Simulation summary

Task: estimate the HSE06 ΔSCF on r2SCAN+rVV10 geometries result for a surface Hf atom (bonded to 3 O and 4 F, and to C of the adsorbate; 2.2 Å below the adsorbate-free surface's top heavy atom) beside intact adsorbed AlEt3 on fluorinated m-HfO₂(-111) at a coverage of 18.3 F atoms nm⁻² (coverage 0.76 × 10¹⁴ cm⁻²) (remark: its lab check passed, but had no case like this; the surface is metastable, as it has a lower form; partly dissociated, with a bond stretched by over 18%; a bond of the surface opens; less sure, as electrons probably drifted into a level that the hole pulls down; less sure for a transition metal in a compound).
Answer: hafnium 4f7/2 core-electron binding energy shift (ΔCEBE) from the same level in the substrate 0.54 eV